Simulation summary

Within r²SCAN, Ba2SrCaO4 in P2/m (+3.6% shear strain between [100] and [010]) is found to have an energy relative to the unstrained structure of 3.242 meV atom⁻¹ and a shear stress τ of 1.580 GPa.
Within PBEsol, Ti3B4 in Immm is found to have an e-ph coupling constant of 0.206 and a mean free path of electrons at room temperature of 12.14 nm.
Within SevenNet-0 (machine-learned potential), Cu2MnSiSe4 in I-42m (+1.6% biaxial strain in the (001) plane, other dimensions held) (remark: without LO-TO splitting) is found to have a highest phonon wavenumber at q = 0 (without LO–TO splitting) of 348 cm^-1.
Within LDA, Cd2ZnSeTe2 in I-4m2 (+2.4% shear strain between [001] and [100]) is found to have a calculated smallest valence-to-conduction band gap at the same k-point of 0.506 eV.
Within HSE06, MgSiPBi in I2_12_12_1 is found to have a calculated smallest valence-to-conduction band gap at the same k-point of 0.833 eV.
Cs2CaMgF6 in Fm-3m was studied in r²SCAN, where its calculated smallest valence-to-conduction band gap at the same k-point equals 8.352 eV.
PtPd2Ga in Fmmm was studied in HSE06, where its calculated VBM–CBM gap equals 0.00 eV.
Within r²SCAN, AgCu2SbS4 in I-42m (remark: without LO-TO splitting) is found to have a highest phonon wavenumber at q = 0 (without LO–TO splitting) of 328 cm^-1.
Y3LuAg2O4 in Amm2 was studied in PBEsol, where its calculated VBM–CBM gap equals 0.00 eV.
BaSrAuBi in F-43m was studied in PBEsol, where its m_h* (harmonic average over directions) equals 0.239 m0, its Voigt–Reuss–Hill shear modulus equals 18.18 GPa, its Young's modulus (Voigt–Reuss–Hill average) equals 46.99 GPa, its c11 equals 71.06 GPa and its c12 equals 20.98 GPa.
Within r²SCAN, HfW2C2 in R-3m is found to have a ρ_ph(300 K) in the ab plane of 20.64 μΩ cm, a phonon-limited electrical resistivity ρ_c at room temperature of 19.98 μΩ cm, an e-ph coupling constant of 0.746 and a mean free path of electrons at room temperature of 4.453 nm.
Within PBEsol, ScPdIn5 in P4/mmm is found to have an E_f of -0.39 eV/atom.
gallium tantalate (GaTaO4) in C2/m was studied in DSH, where its calculated smallest valence-to-conduction band gap at the same k-point equals 7.577 eV.
Pd5CdP in P4/mmm was studied in LDA, where its calculated VBM–CBM gap equals 0.00 eV.
Within HSE06, HfPtO4 in I4_1md (on the lattice of GePtO4) is found to have a lowest zone-centre optic mode frequency (negative when imaginary) of -197.7 cm^-1.
Within PBEsol+D3, Pb2CdI6 in P-31m (at 1.5 GPa) is found to have a calculated VBM–CBM gap of 1.69 eV.
Within N12, In5AlAs6 in P3m1 (remark: without LO-TO splitting) is found to have a highest phonon wavenumber at q = 0 (without LO–TO splitting) of 363 cm^-1.
TiNbMoGa in P4mm was studied in MS0, where its electronic density of states near the Fermi level (within about 0.2 eV) equals 0.424 states/eV per atom and its average v_F equals 3.319 10⁵ m/s.
Sb4Se3 in R-3m was studied in rVV10, where its lattice parameter along the a axis equals 4.226 Å, its c-axis length equals 40.26 Å, its density equals 5.791 g/cc, its average nearest-neighbor distance ⟨d_NN⟩ equals 2.917 Å, its smallest first-neighbour distance of antimony equals 2.877 Å and its distance from antimony to the furthest atom in its first coordination sphere equals 3.065 Å.
Rb2CdF4 in I4/mmm (-0.8% biaxial strain in the (001) plane) was studied in r²SCAN (remark: without LO-TO splitting), where its highest phonon wavenumber at q = 0 (without LO–TO splitting) equals 452 cm^-1.
NaScSSe in P3m1 was studied in r²SCAN, where its E_f equals -1.86 eV/atom.
Within PBEsol, Zr2GeTiO8 in I-4 is found to have a lowest zone-centre optic mode frequency (negative when imaginary) of 149.8 cm^-1, an average lattice thermal conductivity at room temperature of 5.425 W/m·K, a κ_L perpendicular to c at room temperature of 6.140 W/m·K and an average lattice thermal conductivity of the isotopically pure crystal at room temperature of 5.449 W/m·K.
Within BLYP, NaLaBi2O6 in R3 is found to have a calculated smallest valence-to-conduction band gap at the same k-point of 0.867 eV.
Within PET-OMAD-S (machine-learned potential), Li2MgZn in Fm-3m is found to have an E_f of -0.09 eV/atom.
B5NAs4 in Imm2 was studied in HSE06, where its V/N equals 11.9 Å³ per atom.
Within r2SCAN+SOC, Hg3ZnSTe3 in Amm2 is found to have a calculated VBM–CBM gap of 0.00 eV.
Within BEEF-vdW, BaCaSnBi in Pmmm is found to have an electronic density of states near the Fermi level (within about 0.4 eV) of 0.550 states/eV per atom.
Sr5Se4Te in Immm (+2.4% uniaxial strain along [001]) was studied in HSE06, where its calculated VBM–CBM gap equals 2.72 eV.
Mg6SSe2Te3 in Pm was studied in r2SCAN+D3(BJ)-ATM, where its mean electronic dielectric constant ε_∞ equals 4.627 and its mean long-wavelength refractive index equals 2.151.
Within PBEsol, MgPt2Si in I4/mmm is found to have a ρ_0λ within the basal plane of 11.26 10⁻¹⁶ Ω m² and a ρ × λ parallel to the c axis of 5.975 10⁻¹⁶ Ω m².
KBe2BO3F2 in R32 (-0.75% biaxial strain in the (10-10) plane) was studied in rMS-RPBEl, where its energy relative to the unstrained structure equals 0.781 meV atom⁻¹ and its mean biaxial stress (tension positive) equals -0.904 GPa.
NbRuO4 in Cmmm was studied in HSE06, where its V/N equals 11.0 Å³ per atom.